DFT results

r²SCAN+rVV10 gives cubic K3NaSn2Se (potassium sodium tin selenide) in Fd-3m, no. 227 a G-modulus of 7 GPa and an elastic modulus of 17 GPa.
RPBE gives the (100) face of cubic BiRhSe (bismuth rhodium selenide) in P2_13, no. 198 a RPBE adsorption energy of H of 0.01 eV.
r2SCAN gives BiNbO4 in P2/c a calculated density of 7.66 g/cm^3, a decomposition energy ΔEd (compound minus competing phases) of 17 meV/atom and an energy of cohesion of 5.63 eV per atom. As measured, BiNbO4 (phase not stated) has a density of 7.297 g/cm³ (from XRD lattice parameters).
r²SCAN+rVV10 gives monoclinic Fe(SCN)2 (iron(II) thiocyanate) in C2/m, no. 12 a layer exfoliation energy of 14.6 meV/Å^2.
RPBE predicts that trigonal ZnMnN2 (zinc manganese nitride) in P3m1, no. 156 (compare: mixture) has an Eg (RPBE) of 0.67 eV.
r²SCAN, against HSE06's band edges gives a H_i center in tetragonal InAlSb2 (indium aluminum antimonide) in I-42d, no. 122 an EC − ED of 0.64 eV, an acceptor level above the VBM of 0.57 eV, a trap depth of the deepest defect level, relative to the nearest band edge of 0.57 eV and a ΔE_form(H_i, q = +1) at the VBM of 1.36 eV.
LDA predicts that the (10-10) face of hexagonal CoIr2 intermetallic in P6_3/mmc, no. 194 has an E_vac − EF of 5.61 eV.
HSEsol predicts that monoclinic Cu3Zn2TaO6 (copper zinc tantalum oxide) in C2/m, no. 12 has a total magnetic moment per atom of 0.00 Bohr magnetons per atom.